[GGA-PBEsol] Y4Si3GeO14 [Pm, #6]: bulk elastic modulus = 107 GPa
[HSE06] Ba2AlNbO6 [Fm-3m]: bulk elastic modulus = 176 GPa
[GGA-PBEsol] Ru4Ni2AlGa5 [I4mm, #107]: bulk elastic modulus = 206 GPa
[PET-MAD-S 1.6 (machine-learned potential)] Rh2Cu3 [R-3m, #166]: bulk elastic modulus = 165 GPa
[LDA] Ba2SeF2 [I4/mmm, #139]: bulk elastic modulus = 54 GPa
[PET-MAD-S 1.6 (machine-learned potential)] BaAu2PbTe4 [I222, #23]: bulk elastic modulus = 26 GPa
[GGA-PBEsol] ZrCuSn [P-6m2]: bulk elastic modulus = 121 GPa
[MACE-MPA-0 (machine-learned potential)] Sr2FeAuO6 [R-3] (remark: not the ground state): bulk elastic modulus = 128 GPa
[GGA-PBEsol] Li5InO4 [P2/m, #10]: bulk elastic modulus = 99 GPa
[PET-OMat-S (machine-learned potential)] Ta6GaSi [Pm-3, #200]: bulk elastic modulus = 186 GPa
[GGA-PBEsol] La4Te2Se2HF3 [Cm, #8]: bulk elastic modulus = 79 GPa
[Stillinger-Weber (force field)] Cd2HgZnSe4 [Cm, #8]: bulk elastic modulus = 56 GPa
[GGA-PBEsol] Cs2NaTaTe3Se [Cm, #8]: bulk elastic modulus = 13 GPa
[GGA-PBEsol] V2Mn3Al [P4/mmm, #123]: bulk elastic modulus = 213 GPa
[HSE06] BaIrGe2 [R-3m]: bulk elastic modulus = 84 GPa
[SevenNet-l3i5 (machine-learned potential)] Ti2SiC [P4/mmm, #123]: bulk elastic modulus = 154 GPa